Simulation summary

Compound  System  Functional  Remark  Energy relative to the separated atoms at R = 0.45 Å [eV]  Energy relative to the separated atoms at R = 0.5 Å [eV]  Energy relative to the separated atoms at R = 0.6 Å [eV]  Energy relative to the separated atoms at R = 0.7 Å [eV]  Energy relative to the separated atoms at R = 0.8 Å [eV]  Energy relative to the separated atoms at R = 0.9 Å [eV]
two-atom system of uncharged S and K in free space  zero of energy at infinitely separated atoms, lowest electronic state obtained  scalar-relativistic PBE0  not checked against measurements  969.4  729.0  444.8  293.4  198.4  129.7